a-SiN:H with 20 at.% H (Si44N62H26 model), reaction Si-H + CH3OH → Si-OCH3 + H2 of one molecule with one Si-H bond, at one 1.48 Å bond picked as typical, with the attacked Si bonded to 1 H and 3 N, and the leaving H to 1 Si, with the molecule beside it, before it reacts by r²SCAN+rVV10 (remark: the glass is a bond-switching model) -> Si–H distance for the scissile bond (attacked to departing atom) 1.49 Å, separation between the Si under attack and the incoming molecule's O 3.78 Å, O(molecule)–H(transferred) distance 0.98 Å, separation between the leaving and transferred hydrogen atoms 4.12 Å
hydrogenated amorphous silicon carbonitride (SiCN:H) with 39% H (modelled as Si36N22C28H54), reaction Si-H + HF → Si-F + H2 of one molecule with one Si-H bond, at one 1.47 Å bond picked as typical, with the attacked Si bonded to 1 H and 3 N, and the leaving H to 1 Si, with the molecule beside it, before it reacts by r²SCAN+rVV10 (remark: the glass is a bond-switching model) -> Si–H distance for the scissile bond (attacked to departing atom) 1.47 Å, separation between the Si under attack and the incoming molecule's F 3.87 Å, F(molecule)–H(transferred) distance 0.99 Å, separation between the leaving and transferred hydrogen atoms 4.21 Å